First-principles data

Calculations on ScMg$_{2}$TaO$_{6}$ in Pmm2, #25 with DFT (LDA) (remark: doubtful) yield a hole effective mass (harmonic mean over directions) of 3.617 m_e.
Calculations on SrFeCO$_{2}$ in P4/mmm, #123 with SevenNet-l3i5 (machine-learned potential) yield a shear modulus (VRH average) of 36.73 GPa, a Hill-averaged Young's modulus of 102.0 GPa, an elastic constant C$_{11}$ of 167.8 GPa, an elastic constant C$_{12}$ of 166.6 GPa, an elastic constant C$_{13}$ of 80.00 GPa and an elastic constant C$_{33}$ of 400.5 GPa.
With SevenNet-l3i5 (machine-learned potential), we obtain for tetragonal zirconium oxide sulfide (+2% biaxial strain parallel to (001), zero out-of-plane strain) a strain energy of 13.28 meV atom⁻¹ and an avg. in-plane stress (+ = tension) of 7.256 GPa.
Calculations on Zr$_{4}$CN$_{3}$ in Cmmm, #65 ([001] axis strained uniaxially by -2%) with DFT-PBE yield a mean density of states in a window of roughly ±0.2 eV centred on E$_{F}$ of 0.280 states/eV per atom, a strain energy of 5.974 meV atom⁻¹ and a σ (uniaxial, tension positive) of -7.715 GPa.